Simulation summary

[MS-PBEl] orthorhombic LaNi₂In [Amm2] (remark: doubtful: it includes the strain energy of another functional's geometry): energy relative to the Pmma structure = 100.1 meV/atom
[MACE-MPA-0 (machine-learned potential)] cubic MoAg [Pm-3m]: energy relative to the Pmma structure = 490.3 meV/atom
[r2SCAN+rVV10] orthorhombic LaZrNO₂ [Imma] (remark: doubtful: it includes the strain energy of another functional's geometry): energy relative to the Pmma structure = -86.55 meV/atom
[HSE06 hybrid DFT] NiIn5 [P4/mmm] (remark: doubtful: it includes the strain energy of another functional's geometry): energy relative to the Pmma structure = 57.81 meV/atom